| Crystal | Case | Functional | Remark | Mo–S distance of the forming or breaking bond in the activated complex [Å] | Mo–C distance of the forming or breaking bond in the activated complex [Å] |
|---|---|---|---|---|---|
| amorphous Al$_{2}$O$_{3}$ with 7.2 OH/nm² | reaction [C8H17S]* + Mo(CO)6 → [C8H17S]Mo(CO)5* + CO at a full inhibitor layer of 1-octanethiol (bound by OctSH + OH* → C8H17S* + H2O; 4.5 per nm²), 1.11 nm² cell | r2SCAN+rVV10 | an unconfirmed saddle; one patch of a glass that a learned potential made; the slab has a lower form | 3.18 | 2.70 |